Calculated properties

r²SCAN+rVV10 predicts that the reaction Hf(NMe2)4 → C8H23HfN4* + H* (by C-H scission; Hf(NMe2)4 = tetrakis(dimethylamido)hafnium) at a full inhibitor layer of benzenethiol (bound by PhSH → C6H5* + S* + ½ H2; 1.9 per nm²) on clean ruthenium (0001) surface (1.57 nm² surface unit cell) (remark: the inhibitors move aside, over an unknown barrier) has a transition-state Bader charge of the reacting Ru atom of 0.06 e, a transition-state Bader charge of the reacting C atom of 0.50 e and a transition-state Bader charge of the reacting H atom of -0.16 e.